Calculated properties

Compound  Space group  System  Theory  Result
Ru2NiCu  P4/mmm  Fe_Cu center, sublattice concentration 1/9  r2SCAN+rVV10  density of states within about 0.4 eV of the Fermi level 1.142 states/eV per atom; spin polarisation near the Fermi level 3.41 %; largest spin moment on one atom 2.852 μB
La2Rh3NiAs4  P-4m2  -  DFT-LDA  density of states within about 0.4 eV of the Fermi level 0.616 states/eV per atom
PdAuSn4  P4/mmm  Sb substituting for Sn, 1 in 16  HSE  density of states within about 0.4 eV of the Fermi level 0.380 states/eV per atom
InCrO2  R-3m  -  rMS-RPBEl  density of states within about 0.4 eV of the Fermi level 0.197 states/eV per atom; spin polarisation near the Fermi level 65.37 %; largest spin moment on one atom 2.864 μB